Formula & Symmetry & Case & Functional & Remark & Result \\
\hline
trigonal V2N & P-31m, no. 162 & vacancy-assisted beryllium migration, on V's site, paired with a vacancy of V & r2SCAN & not checked against measurements; a structure wasn't relaxed in its final electronic state; activation energies built on it missed their lab check & diffusion barrier along [001] 2.55 eV; upper bound on the migration barrier for three-dimensional diffusion 2.62 eV; highest transition-state energy among the impurity hops, referenced to the ground-state impurity–vacancy complex 1.14 eV \\
diffusion of the interstitial H in bulk tetragonal MoSi2 & - & - & RPBE & the same calculation in r2SCAN missed its lab check & diffusion barrier 0.36 eV \\
zinc-blende BN & - & boron-vacancy-assisted migration of boron-site scandium, path: the lowest for long-range travel, charge -3 & HSE06 & not checked against measurements & activation energy for migration 4.55 eV; migration volume (positive if pressure raises the barrier) 0.2 Å³; minimum ∂Em/∂ε_biax over orientations, (001) plane, tensile strain positive -140 meV/%; strain derivative of the migration barrier for biaxial strain in the (001) plane (tensile positive), maximum over orientations 240 meV/%; (∂Em/∂ε)_min over orientations, uniaxial stress along [110], tension positive -211 meV/%; maximum strain derivative of the migration barrier over orientations, uniaxial stress along [110] (tensile strain positive) 231 meV/% \\
cubic ScAl & Pm-3m, no. 221 & vacancy-assisted palladium migration, on Al's site, paired with a vacancy of Al & PBEsol on r2SCAN geometries & not checked against measurements; the whole cell distorts, so it may depend on the cell's size; an upper bound; activation energies built on it missed their lab check & migration barrier in all three dimensions 2.67 eV; highest transition-state energy among the impurity hops, referenced to the ground-state impurity–vacancy complex 2.41 eV \\
Ag & - & silver-vacancy-assisted migration of silver-site niobium, path: the lowest for long-range travel & RPBE & - & activation energy for migration 0.91 eV \\
MoP & P-6m2 & Sc migration by the vacancy mechanism, on Mo's site, paired with a vacancy of Mo & r2SCAN & not checked against measurements; a structure wasn't relaxed in its final electronic state; activation energies built on it missed their lab check & in-plane migration barrier, (001) plane 3.98 eV; upper bound on the migration barrier for three-dimensional diffusion 5.39 eV; highest transition-state energy among the impurity hops, referenced to the ground-state impurity–vacancy complex 2.08 eV \\
Ru2Al3 & I4/mmm & Ta migration by the vacancy mechanism, starting from Ta on Ru's site and a vacancy of Ru, whose lowest pair has Ta moved to Al's site & PBEsol on r2SCAN geometries & not checked against measurements; an upper bound; activation energies built on it missed their lab check & in-plane migration barrier, (001) plane 3.38 eV; upper bound on the migration barrier for three-dimensional diffusion 9.02 eV; highest transition-state energy among the impurity hops, referenced to the ground-state impurity–vacancy complex 2.11 eV \\
diffusion of the interstitial H along the coincidence interface of tetragonal MoSi2(110) with Ru(0001) & - & matched at 7:19 surface cells, rotated by 4.2°, Ru strained by 1.6% and 1.3% & PBEsol & the same calculation in r2SCAN missed its lab check; an idealized interface & migration energy barrier in the [-111] direction 0.45 eV; Ea for in-plane migration perpendicular to [-111] 0.45 eV; minimum migration barrier over directions, relative to the bulk value 0.03 eV; migration barrier in the easiest direction minus the bulk's, plus the segregation energy -0.91 eV \\
orthorhombic RhSi & Pnma, no. 62 & vacancy-assisted osmium migration, on Rh's site, paired with a vacancy of Rh, axes b < a < c & PBEsol on r2SCAN geometries & not checked against measurements; activation energies built on it missed their lab check & diffusion barrier along [010] 3.26 eV; upper bound on the migration barrier within the (001) plane 3.33 eV; upper bound on the migration barrier for three-dimensional diffusion 4.20 eV; highest transition-state energy among the impurity hops, referenced to the ground-state impurity–vacancy complex 3.26 eV \\
orthorhombic IrSi & Pnma, no. 62 & Rh_{i} migration, axes b < a < c & r2SCAN & not checked against measurements & diffusion barrier along [010] 1.61 eV; migration barrier in all three dimensions 2.45 eV; solution energy at the highest saddle point, relative to bulk Rh 3.42 eV; energy of the true interstitial relative to the lowest-energy configuration, in which it occupies a host site 0.03 eV; migration barrier for purely interstitial diffusion, without occupying a host lattice site 2.11 eV \\
hexagonal Ti2AlC & P6_3/mmc, no. 194 & vacancy-assisted potassium migration, on Al's site, paired with a vacancy of Al & PBEsol on r2SCAN geometries & not checked against measurements; a structure wasn't relaxed in its final electronic state; activation energies built on it missed their lab check & in-plane migration barrier, (001) plane 0.81 eV; highest transition-state energy among the impurity hops, referenced to the ground-state impurity–vacancy complex 0.22 eV \\
ZrC & Fm-3m & Ge migration by the interstitial mechanism & RPBE on r2SCAN geometries & not checked against measurements & migration barrier in all three dimensions 3.01 eV; solution energy at the highest saddle point, relative to bulk Ge 8.49 eV; energy of the true interstitial relative to the lowest-energy configuration, in which it occupies a host site 1.33 eV; migration barrier for purely interstitial diffusion, without occupying a host lattice site 1.68 eV \\
hexagonal Zr & P6_3/mmc, no. 194 & vacancy-assisted indium migration, on Zr's site, paired with a vacancy of Zr & optB86b-vdW on r2SCAN geometries & not checked against measurements & in-plane migration barrier, (001) plane 0.76 eV; upper bound on the migration barrier for three-dimensional diffusion 0.83 eV; highest transition-state energy among the impurity hops, referenced to the ground-state impurity–vacancy complex 0.76 eV; solute–vacancy binding enthalpy at 0 K (positive when the pair is bound) 0.04 eV \\
diffusion of the pair of substitutional In and a vacancy on Al sites along the Σ5 (310)[001] symmetric tilt grain boundary in L12 Al3Sc & - & - & PBEsol & not checked against measurements & migration energy barrier in the [001] direction 1.25 eV; migration energy barrier in the [1-30] direction 2.22 eV; minimum migration barrier over directions, relative to the bulk value 0.20 eV; migration barrier in the easiest direction minus the bulk's, plus the segregation energy -1.12 eV \\
wurtzite BeO & - & Ga_{i} migration, path: the lowest for long-range travel within one plane, charge +3 & HSE06 & not checked against measurements & activation energy for migration 2.17 eV; migration volume (positive if pressure raises the barrier) 2.3 Å³; biaxial strain sensitivity of the activation energy for migration, (001) plane, tension positive -15 meV/%; (∂Em/∂ε)_min over orientations, uniaxial stress along [100], tension positive -16 meV/%; maximum strain derivative of the migration barrier over orientations, uniaxial stress along [100] (tensile strain positive) 14 meV/% \\
orthorhombic MoN & Pnma, no. 62 & vacancy-assisted gold migration, on Mo's site, paired with a vacancy of Mo, axes b < c < a & r2SCAN & not checked against measurements; the perfect host can distort, which makes this less sure; a structure wasn't relaxed in its final electronic state; activation energies built on it missed their lab check & diffusion barrier along [010] 3.33 eV; upper bound on the migration barrier within the (001) plane 3.57 eV; upper bound on the migration barrier for three-dimensional diffusion 3.74 eV; highest transition-state energy among the impurity hops, referenced to the ground-state impurity–vacancy complex 3.33 eV \\
Ti5Si3 & P63/mcm & Ge migration by the interstitial mechanism & PBEsol on r2SCAN geometries & not checked against measurements & diffusion barrier along [001] 2.47 eV; upper bound on the migration barrier for three-dimensional diffusion 5.11 eV; solution energy at the highest saddle point, relative to bulk Ge 2.11 eV; energy of the true interstitial relative to the lowest-energy configuration, in which it occupies a host site 0.06 eV; migration barrier for purely interstitial diffusion, without occupying a host lattice site 2.41 eV \\
cubic RhAl & Pm-3m, no. 221 & vacancy-assisted osmium migration, starting from Os on Al's site and a vacancy of Al, whose lowest pair has Os moved to Rh's site & RPBE on r2SCAN geometries & not checked against measurements; an upper bound; activation energies built on it missed their lab check & migration barrier in all three dimensions 2.30 eV; highest transition-state energy among the impurity hops, referenced to the ground-state impurity–vacancy complex 2.05 eV \\
zinc-blende InP & F-43m & Ni migration by the interstitial mechanism, path: the lowest for long-range travel, charge 0 & HSE06 & - & activation energy for migration 0.79 eV \\
cubic BAs & F-43m & Mn migration by the interstitial mechanism, path: the lowest for long-range travel, charge 0 & HSE06 & not checked against measurements & activation energy for migration 1.82 eV; migration volume (positive if pressure raises the barrier) 4.9 Å³; minimum ∂Em/∂ε_biax over orientations, (001) plane, tensile strain positive -92 meV/%; strain derivative of the migration barrier for biaxial strain in the (001) plane (tensile positive), maximum over orientations -31 meV/%; (∂Em/∂ε)_min over orientations, uniaxial stress along [110], tension positive -118 meV/%; maximum strain derivative of the migration barrier over orientations, uniaxial stress along [110] (tensile strain positive) 38 meV/% \\
cubic IrAl & Pm-3m, no. 221 & vacancy-assisted bismuth migration, on Al's site, paired with a vacancy of Al & PBEsol on r2SCAN geometries & not checked against measurements; an upper bound; activation energies built on it missed their lab check & migration barrier in all three dimensions 2.03 eV; highest transition-state energy among the impurity hops, referenced to the ground-state impurity–vacancy complex 1.21 eV \\
cubic NiSi2 & Fm-3m, no. 225 & vacancy-assisted iridium migration, on Ni's site, paired with a vacancy of Ni & optB86b-vdW on r2SCAN geometries & not checked against measurements; an upper bound; activation energies built on it missed their lab check & migration barrier in all three dimensions 4.04 eV; highest transition-state energy among the impurity hops, referenced to the ground-state impurity–vacancy complex 2.65 eV \\
trigonal Ni2Al3 & P-3m1, no. 164 & vacancy-assisted copper migration, on Ni's site, paired with a vacancy of Ni & r2SCAN & not checked against measurements; activation energies built on it missed their lab check & in-plane migration barrier, (001) plane 2.87 eV; upper bound on the migration barrier for three-dimensional diffusion 2.88 eV; highest transition-state energy among the impurity hops, referenced to the ground-state impurity–vacancy complex 2.08 eV \\
hexagonal TaN & P-6m2, no. 187 & vacancy-assisted beryllium migration, on N's site, paired with a vacancy of N & r2SCAN & not checked against measurements; activation energies built on it missed their lab check & in-plane migration barrier, (001) plane 3.87 eV; upper bound on the migration barrier for three-dimensional diffusion 5.90 eV; highest transition-state energy among the impurity hops, referenced to the ground-state impurity–vacancy complex 0.85 eV \\
CaF2 & Fm-3m & Be migration by the interstitial mechanism, path: the lowest for long-range travel, charge +2 & r2SCAN & not checked against measurements & activation energy for migration 0.90 eV \\
diffusion of the pair of substitutional O and a vacancy on N sites along the Σ5 (210)[001] symmetric tilt grain boundary in rock-salt TiN & - & - & RPBE & not checked against measurements & migration energy barrier in the [001] direction 2.33 eV; migration energy barrier in the [1-20] direction 2.88 eV; minimum migration barrier over directions, relative to the bulk value -0.68 eV; migration barrier in the easiest direction minus the bulk's, plus the segregation energy -0.98 eV \\
Si adatom on the WSi2(101) surface terminated by Si atoms (bulk space group C11b) & - & ideal cut, lowest-energy termination & r2SCAN & this method missed its lab check on pure metals' adatoms; this ideal face wouldn't be stable in equilibrium & activation energy for migration along [010] 0.48 eV; activation energy for migration across [010] 0.56 eV \\
tetragonal Ta4N3 & I4/mmm, no. 139 & Mn_{i} migration, vacancy-ordered rock-salt structure & r2SCAN & not checked against measurements; the ideal crystal is unstable in this method; a lower path may be missing & migration barrier in all three dimensions 2.27 eV; solution energy at the highest saddle point, relative to bulk Mn 7.46 eV \\
hexagonal Ru & P6_3/mmc, no. 194 & vacancy-assisted iridium migration, on Ru's site, paired with a vacancy of Ru & PBEsol on r2SCAN geometries & not checked against measurements & in-plane migration barrier, (001) plane 2.64 eV; upper bound on the migration barrier for three-dimensional diffusion 2.75 eV; highest transition-state energy among the impurity hops, referenced to the ground-state impurity–vacancy complex 2.64 eV; solute–vacancy binding enthalpy at 0 K (positive when the pair is bound) 0.10 eV \\
diffusion of the pair of substitutional Cl and a vacancy on Al sites along the coincidence interface of Al3Sc(111) with Ti-terminated TiN(111) & - & matched at 1:4 surface cells, rotated by 0°, TiN strained by -3.4% and -3.4% & PBEsol & the same calculation in r2SCAN missed its lab check; an idealized interface & migration energy barrier in the [10-1] direction 1.50 eV; migration energy barrier in the [-12-1] direction 1.50 eV; minimum migration barrier over directions, relative to the bulk value -0.01 eV; migration barrier in the easiest direction minus the bulk's, plus the segregation energy 0.01 eV \\
diffusion of the pair of substitutional P and a vacancy on Al sites along the (112)[1-10] symmetric tilt grain boundary in θ-CuAl2 & - & - & PBEsol & not checked against measurements; a lower path may exist & migration energy barrier in the [11-1] direction 1.13 eV \\
ZrN & Fm-3m & Y migration by the vacancy mechanism, on Zr's site, paired with a vacancy of Zr & PBEsol on r2SCAN geometries & not checked against measurements; activation energies built on it missed their lab check & migration barrier in all three dimensions 4.55 eV; highest transition-state energy among the impurity hops, referenced to the ground-state impurity–vacancy complex 4.16 eV \\